At the vdW-DF2 level, Ag1 Cu1 Pd1 Sn1 (Pmmm) shows a mean density of states in a window of roughly ±0.2 eV centred on EF of 0.364 states/eV per atom and an average Fermi velocity of 8.969 10⁵ m/s.
At the HSE06 level, Al1 Pt2 Si1 Zn4 (P-6m2) shows a mean density of states in a window of roughly ±0.2 eV centred on EF of 0.120 states/eV per atom.
At the AM05 level, Y2Cr2B3 (C2/m) shows a mean density of states in a window of roughly ±0.2 eV centred on EF of 0.662 states/eV per atom.
According to rMS-RPBEl, Au3Mg4 (I4/mmm) (+3.6% biaxial strain in the (110) plane) has a mean density of states in a window of roughly ±0.2 eV centred on EF of 0.314 states/eV per atom.
At the LDA level, Al3 Cr2 Mn4 (P-3m1) shows a mean density of states in a window of roughly ±0.2 eV centred on EF of 0.621 states/eV per atom.
According to WC, Co3 Nb2 Ni1 (R-3m) has a mean density of states in a window of roughly ±0.2 eV centred on EF of 1.481 states/eV per atom.
At the WC level, CsTlRuF6 (F-43m) (remark: doubtful: the average over energy may be far from the value at the Fermi level itself, and can even change the other way) shows a mean density of states in a window of roughly ±0.2 eV centred on EF of 0.906 states/eV per atom.
At the r2SCAN level, MnP-type nickel monogermanide (under uniaxial strain of -1.5% in the [001] direction, other dimensions fixed) shows a mean density of states in a window of roughly ±0.2 eV centred on EF of 0.253 states/eV per atom, an energy relative to the unstrained structure of 2.025 meV atom⁻¹ and a uniaxial stress (+ tensile, − compressive) of -3.209 GPa.
At the LDA level, Al3 Pt1 Ti2 (R-3m) shows a mean density of states in a window of roughly ±0.2 eV centred on EF of 0.980 states/eV per atom.
According to TPSS, hexagonal close-packed aluminium has a mean density of states in a window of roughly ±0.2 eV centred on EF of 0.409 states/eV per atom, an average Fermi velocity of 14.92 10⁵ m/s and a relative energy E_rel (reference: Pm-3n structure) of -50.83 meV atom⁻¹.
At the MS2 level, TiFe3Al2 (P4/mmm) (-3.6% biaxial strain in the (001) plane, other dimensions held) shows a mean density of states in a window of roughly ±0.2 eV centred on EF of 0.429 states/eV per atom, a spin polarisation near the Fermi level of -48.18 %, a largest local magnetic moment (spin contribution) of 1.031 μB, an energy relative to the unstrained structure of 46.83 meV atom⁻¹ and an avg. in-plane stress (+ = tension) of -18.37 GPa.
At the WC level, titanium monosilicide (Cmmm) (uniaxially strained by +1% along [001]) shows a mean density of states in a window of roughly ±0.2 eV centred on EF of 0.547 states/eV per atom and an average Fermi velocity of 4.288 10⁵ m/s.
According to r2SCAN, Ge1 Si3 W2 (Amm2) (uniaxially strained by +1.2% along [100]) has a mean density of states in a window of roughly ±0.2 eV centred on EF of 0.084 states/eV per atom, an energy relative to the unstrained structure of 2.680 meV atom⁻¹ and a uniaxial stress (+ tensile, − compressive) of 5.214 GPa.
According to vdW-DF3-opt2, cubic perovskite LaCuO₃ (at p = 4 GPa) has a mean density of states in a window of roughly ±0.2 eV centred on EF of 0.220 states/eV per atom.
At the N12 level, Fe1 Ge2 Mn1 (P4/mmm) ((100) biaxial strain, ε = -0.75%) shows a mean density of states in a window of roughly ±0.2 eV centred on EF of 0.753 states/eV per atom, an average Fermi velocity of 2.988 10⁵ m/s, a spin polarisation near the Fermi level of -36.95 %, a largest local magnetic moment (spin contribution) of 0.617 μB, an energy relative to the unstrained structure of 1.735 meV atom⁻¹ and an avg. in-plane stress (+ = tension) of -2.860 GPa.
At the LDA level, B3 hafnium(III) nitride shows a mean density of states in a window of roughly ±0.2 eV centred on EF of 0.325 states/eV per atom.